Computed values

Ca3PbAg4Bi4 (Cm) by DFT (PBEsol) => average distance from Ca to its 14 nearest neighbors 3.466 Å, average distance from Pb to its 14 nearest neighbors 3.474 Å
monoclinic CaPb3Ag4Bi4 (#8) by DFT (PBEsol) => average distance from Ca to its 14 nearest neighbors 3.487 Å, average distance from Pb to its 14 nearest neighbors 3.503 Å
monoclinic SrCa3Pd4Cu2Ge6 (#8) by DFT (r2SCAN) => average distance from Ca to its 14 nearest neighbors 3.254 Å, average distance from Sr to its 14 nearest neighbors 3.295 Å